Calculated properties

formula & space group & case & method & remark & ⁶⁹Ga quadrupole coupling constant [MHz] & N↑ − N↓ in the atom's Voronoi cell [electrons] \\
\hline
wurtzite GaN & P63mc & Mn on Ga's site next to a vacancy of Ga, charge -2, spin 3/2, about Cs symmetry, nucleus: Ga with 4 N at 1.94 to 1.96 Å, 3.18 Å from the atom with the most spin & PBEsol on HSE06 geometries & may be spin-contaminated & 5.16 & 0.005 \\